Calculated properties

When unstrained WS2 (3R, R3m) is measured, the optical gap is 2.07 eV. Calculations on 3R-WS2 [R3m] (-3.6% biaxial strain in the (0001) plane, other dimensions held) with DFT (LDA) yield a theoretical bandgap energy of 0.80 eV. In experiments on MoN (phase not stated), the band gap is 0 eV (a metal, no gap). Calculations on molybdenum mononitride [P6_3/mmc] with revPBE yield a theoretical bandgap energy of 0.00 eV. With DFT-PBEsol, we obtain for zinc-blende boron antimonide a theoretical bandgap energy of 0.66 eV. With PBE+D3(BJ), we obtain for AlBNP [P-6m2] (+2% (0001) biaxial strain) a volume of 14.6 Å³/atom. As measured, unstrained SiC (3C, F-43m) has a smallest direct gap of 6.0 eV (298 K). With HSE06@PBE, we obtain for 2H-SiC [P63mc] (+1.2% uniaxial strain along [1-100]) a theoretical direct gap Eg,dir of 4.970 eV. With DFT (LDA), we obtain for LiGaO2 [P4/mmm] (-1.6% uniaxial strain along [001]) a mean transverse normal strain of 0.395 %. Calculations on LiAg2Pb [Fm-3m] with PET-MAD-S 1.6 (machine-learned potential) yield a ΔHf of -0.09 eV per atom. With revTPSS, we obtain for antimony triselenide [Pnma] (+2% (100) biaxial strain) a harmonic mean of the directional hole effective masses of 0.509 m₀. Calculations on GaAl2AsSb2 [Imm2] (under an applied pressure of 4.5 GPa) with MACE-MPA-0 (machine-learned potential) yield a volume of 25.8 Å³/atom. Calculations on TiZr5N6 [C2/m] with DFT (LDA) yield a ΔHf of -2.41 eV per atom. With RPBE, we obtain for Sc3InN4 [Pm-3m] a ΔHf of -1.12 eV per atom. In the lab, Mg0.5Zn0.5O (alloy) shows a band gap of 4.5 eV (film). Calculations on MgZnO2 [P3m1] (ordered, space group P3m1, 50% unlike pairs) with HSE06@PBE yield a theoretical bandgap energy of 3.47 eV. Calculations on Co3Ni2Si10 [R-3m] with DFT-PBEsol (remark: doubtful: it includes the strain energy of another functional's geometry) yield a ΔHf of -0.54 eV per atom. With PBE+D3(BJ), we obtain for Li3Cd [Fm-3m] (remark: without LO-TO splitting) a highest phonon wavenumber at q = 0 (without LO–TO splitting) of 377 cm⁻¹. With DFT-PBEsol, we obtain for HfZr2CN2 [P-3m1] a mean density of states in a window of roughly ±0.2 eV centred on EF of 0.283 states/eV per atom. With optB88-vdW, we obtain for Ag9InSn2 [P-6m2] a mean density of states in a window of roughly ±0.4 eV centred on EF of 0.312 states/eV per atom. With vdW-DF-C09, we obtain for LiSbOSe [R3m] (remark: without LO-TO splitting) a highest phonon wavenumber at q = 0 (without LO–TO splitting) of 348 cm⁻¹. Calculations on Zr2N2O [P2_1/m] (initially P21/m) with WC (remark: doubtful: it includes the strain energy of another functional's geometry) yield a ΔHf of -2.37 eV per atom. Calculations on ZrTa4C5 [R-3m] (+2.4% [0001] uniaxial strain) with DFT-PBEsol yield a mean density of states in a window of roughly ±0.2 eV centred on EF of 0.291 states/eV per atom, a strain-induced change in total energy of 8.661 meV atom⁻¹ and a uniaxial tensile stress (negative in compression) of 10.36 GPa. Calculations on B2 WMo with DFT-PBEsol yield a unit-cell edge length a of 3.140 Å, a ρ_calc of 15.01 g cm⁻³ and a mean nearest-neighbor separation of 2.719 Å. Calculations on SrMgTe2 [P4/mmm] with r2SCAN+rVV10 yield a me* of 0.22 m₀. With SevenNet-l3i5 (machine-learned potential), we obtain for Sr2TiSnO6 [P4/mmm] a volume of 13.1 Å³/atom. Calculations on alpha-tin [Fd-3m] (uniaxially strained by +1.6% along [001], zero transverse strain) with PW91 yield a mean density of states in a window of roughly ±0.2 eV centred on EF of 0.072 states/eV per atom. Calculations on Al2Cu [P-3m1] (+3% (11-20) biaxial strain) with DFT-PBEsol yield a mean density of states in a window of roughly ±0.2 eV centred on EF of 0.255 states/eV per atom, an average Fermi velocity of 10.31 10⁵ m/s, a strain-induced change in total energy of 14.57 meV atom⁻¹ and a mean in-plane stress σ∥ (positive = tensile) of 5.184 GPa.